With r2SCAN+rVV10, we obtain for a free-standing (010) film of 4 cation layers cut from polar orthorhombic (Pca21) HfO2 (polar axis c, with 2 H2O taken up on each face per 26 Å² cell) (remark: not checked against measurements) a diagonal component of the surface stress tensor along the 5.04 Å cell edge (tension positive) of -1.42 N/m, a surface stress in the in-plane direction orthogonal to the 5.04 Å edge of the surface cell (positive values tensile) of -1.76 N/m and a shear surface stress along the 5.04 Å cell edge (absolute value) of 0.00 N/m.